First-principles data

PBEsol on rescaled r2SCAN geometries predicts that fluorine diffusing interstitially in ruthenium dioxide [P4_2/mnm] (remark: not checked against measurements; run without spin, though r2SCAN would give the crystal moments; an unconverged hop may be higher; a lower path may have been missed) has a migration barrier for 3D diffusion without ZPE correction of 1.09 eV and a 3D diffusion barrier with r2SCAN zero-point correction of 1.07 eV. RPBE on rescaled r2SCAN geometries gives carbon diffusing interstitially in tantalum diboride [P6/mmm] (remark: not checked against measurements; the real crystal is probably full of vacancies, unlike this ideal one) a migration barrier for 3D diffusion without ZPE correction of 0.83 eV and a 3D diffusion barrier with r2SCAN zero-point correction of 0.78 eV. PBEsol on rescaled r2SCAN geometries gives oxygen diffusing interstitially in N2 Ta1 Ti1 [I4_1/amd] (pathway passes through substitutional O on the N site, with the N atom kicked out) (remark: not checked against measurements; the real crystal is probably full of vacancies, unlike this ideal one) a migration barrier for 3D diffusion without ZPE correction of 1.58 eV and a 3D diffusion barrier with r2SCAN zero-point correction of 1.56 eV. r²SCAN predicts that phosphorus diffusing interstitially in tungsten disilicide [I4/mmm] (pathway passes through substitutional P on the Si site, with the Si atom kicked out) (remark: not checked against measurements; reaching this path from the most stable site may cost more) has a migration barrier for 3D diffusion without ZPE correction of 1.49 eV and a migration energy for three-dimensional diffusion including zero-point energy of 1.48 eV. PBEsol on rescaled r2SCAN geometries gives phosphorus diffusing interstitially in iridium oxide [P4_2/mnm] (remark: not checked against measurements; reaching this path from the most stable site may cost more) a migration barrier for 3D diffusion without ZPE correction of 2.76 eV and a 3D diffusion barrier with r2SCAN zero-point correction of 2.72 eV.